[DFT (PBEsol)] cubic Ti₃AlN [Pm-3m], uniaxial [110] strain of +1%: applied uniaxial stress (σ > 0 for tension) = 1.230 GPa